First-principles data

Crystal & Space group & Case & Functional & Remark & Result \\
\hline
CuSn3 & C2/m & at 2 GPa & GGA-PBE & - & near-Fermi-level density of states (DOS, window half-width ≈ 0.2 eV) 0.443 states/eV per atom \\
trigonal Sn$_{2}$SSe$_{2}$Te & P3m1 & (0001) plane strained biaxially by +2% & PBE+D3(BJ) & - & near-Fermi-level density of states (DOS, window half-width ≈ 0.2 eV) 0.223 states/eV per atom; strain energy 5.975 meV per atom; average in-plane normal stress (+ tensile, − compressive) 1.765 GPa \\
A15 Nb$_{3}$Pt & - & uniaxially strained by -1% along [110] & PET-OMat-S (machine-learned potential) & - & strain energy 1.039 meV per atom; tension-positive uniaxial stress -1.960 GPa \\
SnSiO4 & Pc & +4.5% biaxial strain in the (001) plane, other dimensions held & r²SCAN & doubtful & hole effective mass (harmonic mean over directions) 5.301 m₀; strain energy 5.668 meV per atom \\